DFT results

Q: What does PET-MAD-S 1.6 (machine-learned potential) give for cubic Pb3CuNb12 [#202]?
A: The transverse speed of sound in a polycrystal is 2.222 km/s and the elastic Debye temperature is 279.6 K.

Q: What does DFT-PBEsol give for trigonal PbNi9Ge2 [#164]?
A: The transverse speed of sound in a polycrystal is 2.822 km/s and the elastic Debye temperature is 414.2 K.

Task: estimate the PET-OMat-S (machine-learned potential) result for orthorhombic Al4Ru2Co4WTi [#25].
Answer: transverse speed of sound in a polycrystal 3.196 km/s and elastic Debye temperature 453.7 K

Q: What does PET-OMat-S (machine-learned potential) give for monoclinic Mo3CrB4 [#8]?
A: The transverse speed of sound in a polycrystal is 4.662 km/s and the elastic Debye temperature is 716.5 K.

Task: estimate the MACE-MPA-0 (machine-learned potential) result for monoclinic Cu8Ba4TeSe7 [#6].
Answer: transverse speed of sound in a polycrystal 1.888 km/s and elastic Debye temperature 221.0 K

Task: estimate the PET-OMat-S+D3(BJ) (machine-learned potential) result for monoclinic Bi4HgZnSr2Ba2 [#8].
Answer: transverse speed of sound in a polycrystal 1.451 km/s and elastic Debye temperature 146.7 K

Q: What does PET-OMat-S (machine-learned potential) give for monoclinic Zn4AuPd3Sr4 [#6]?
A: The transverse speed of sound in a polycrystal is 1.693 km/s and the elastic Debye temperature is 197.7 K.

Q: What does PET-MAD-S 1.6 (machine-learned potential) give for Y4HfZrC6 [C2/m]?
A: The transverse speed of sound in a polycrystal is 3.582 km/s and the elastic Debye temperature is 477.5 K.

Q: What does WC give for monoclinic ZrTl2Cl4Br2 [#12]?
A: The transverse speed of sound in a polycrystal is 0.864 km/s and the elastic Debye temperature is 94.34 K.

Task: estimate the DFT-PBEsol result for tetragonal PdNi4Ru [#123].
Answer: transverse speed of sound in a polycrystal 3.150 km/s and elastic Debye temperature 462.9 K

Task: estimate the DFT-PBEsol result for tetragonal Cu4WNb3Ti4 [#107].
Answer: transverse speed of sound in a polycrystal 2.661 km/s and elastic Debye temperature 361.4 K

Q: What does DFT (r2SCAN) give for tetragonal Co3Fe [#139]?
A: The transverse speed of sound in a polycrystal is 2.764 km/s and the elastic Debye temperature is 415.3 K.

Q: What does Stillinger-Weber (force field) give for orthorhombic Hg3CdS2SeTe [#38]?
A: The transverse speed of sound in a polycrystal is 1.712 km/s and the elastic Debye temperature is 188.5 K.

Q: What does MACE-MPA-0 (machine-learned potential) give for orthorhombic Ni3Co3Fe2B4 [#38]?
A: The transverse speed of sound in a polycrystal is 3.800 km/s and the elastic Debye temperature is 611.4 K.

Task: estimate the PET-OMat-S (machine-learned potential) result for monoclinic PdIrCoY4 [#10].
Answer: transverse speed of sound in a polycrystal 1.959 km/s and elastic Debye temperature 231.8 K

Q: What does DFT-PBEsol give for AlGa3Si2O10 [Cm]?
A: The transverse speed of sound in a polycrystal is 4.388 km/s and the elastic Debye temperature is 681.0 K.

Task: estimate the PET-MAD-S 1.6 (machine-learned potential) result for Ta4NbV3W4Mo4 [Amm2].
Answer: transverse speed of sound in a polycrystal 2.231 km/s and elastic Debye temperature 295.6 K

Q: What does SevenNet-0 (machine-learned potential) give for monoclinic NbMgCa4O6 [#12]?
A: The transverse speed of sound in a polycrystal is 3.792 km/s and the elastic Debye temperature is 538.4 K.

Task: estimate the DFT (r2SCAN) result for monoclinic SnHf2Ca3N6 [#12].
Answer: transverse speed of sound in a polycrystal 4.120 km/s and elastic Debye temperature 575.9 K

Q: What does PET-OMat-S (machine-learned potential) give for tetragonal Y4Sb2PBi [#123]?
A: The transverse speed of sound in a polycrystal is 2.386 km/s and the elastic Debye temperature is 257.9 K.

Q: What does MACE-MPA-0+D3(BJ) (machine-learned potential) give for orthorhombic Sr8S2Te5Se [#71]?
A: The transverse speed of sound in a polycrystal is 2.340 km/s and the elastic Debye temperature is 240.3 K.

Task: estimate the PET-OMAD-S (machine-learned potential) result for triclinic PbSnGa6Pt4Ba4 [#1].
Answer: transverse speed of sound in a polycrystal 1.656 km/s and elastic Debye temperature 191.2 K

Task: estimate the PET-OMat-S+D3(BJ) (machine-learned potential) result for triclinic Pb2NaLiBr5Cl [#1].
Answer: transverse speed of sound in a polycrystal 1.227 km/s and elastic Debye temperature 132.3 K

Q: What does DFT (r2SCAN) give for monoclinic CdZn2BeSeTe3 [#8]?
A: The transverse speed of sound in a polycrystal is 2.077 km/s and the elastic Debye temperature is 230.0 K.

Task: estimate the PET-OMat-S (machine-learned potential) result for BeZnTeS [Cm].
Answer: transverse speed of sound in a polycrystal 2.729 km/s and elastic Debye temperature 325.3 K

Q: What does PET-OMAD-S (machine-learned potential) give for tetragonal Ag2Ta5Hf [#115]?
A: The transverse speed of sound in a polycrystal is 1.915 km/s and the elastic Debye temperature is 245.8 K.

Task: estimate the MACE-MPA-0 (machine-learned potential) result for monoclinic RuIrO4 [#14].
Answer: transverse speed of sound in a polycrystal 3.482 km/s and elastic Debye temperature 536.2 K

Task: estimate the PET-OMAD-S (machine-learned potential) result for triclinic Zn2Cu4Ge2S4TeSe3 [#1].
Answer: transverse speed of sound in a polycrystal 2.338 km/s and elastic Debye temperature 286.0 K

Q: What does DFT (r2SCAN) give for tetragonal Al2In2TiHf3 [#107]?
A: The transverse speed of sound in a polycrystal is 2.557 km/s and the elastic Debye temperature is 315.5 K.

Task: estimate the Stillinger-Weber (force field) result for CdHg4SeSTe3 [Pm].
Answer: transverse speed of sound in a polycrystal 1.513 km/s and elastic Debye temperature 161.4 K

Task: estimate the DFT-PBEsol result for hexagonal Ni2PdCo3 [#187].
Answer: transverse speed of sound in a polycrystal 3.137 km/s and elastic Debye temperature 466.0 K

Q: What does MACE-MPA-0 (machine-learned potential) give for monoclinic In3Al2Cu3Ni2 [#8]?
A: The transverse speed of sound in a polycrystal is 2.396 km/s and the elastic Debye temperature is 318.4 K.